We ran DFT (r2SCAN) on an O atom (bonded to 3 In; 3.17 Å from the defect) at an O vacancy holding two H (charge 0; as two H on metals; the missing O was bonded to 2 In, 1 Ga and 1 Zn; nearest metals Ga at 1.8 Å, In at 2.2 Å, In at 2.3 Å, Zn at 2.3 Å and In at 3.6 Å) in amorphous InGaZnO4 (cooled at 270 K/ps) (remark: such values missed their lab check; a learned potential made the glass) and found that its nuclear quadrupole coupling constant C_Q of ¹⁷O is 4.65 MHz and its electric field gradient asymmetry parameter is 0.86.